## α-quartz SiO2 (P3221), Sn on Si's site next to interstitial O, charge +1, spin 1/2, about C1 symmetry
DD-PBE0 on HSE06 geometries results
net unpaired spin on all oxygen atoms combined: 1.00 electrons
net unpaired spin on all silicon atoms combined: 0.00 electrons
net unpaired spin on all tin atoms combined: 0.00 electrons